amorphous SiO2 with 4.1 OH per 100 Å² of surface, ZrCl4 adsorbed on a full inhibitor layer of (dimethylamino)trimethylsilane (bound by SiMe3(NMe2) + H* → SiC3H9* + C2H7N; 2.8 per nm²), 1.45 nm² cell
functional: ωB97M-V//r2SCAN+rVV10
remark: not checked against measurements; one patch of a glass that a learned potential made; the slab has a lower form
adsorption energy for molecular (undissociated) adsorption, negative if favourable: -0.65 eV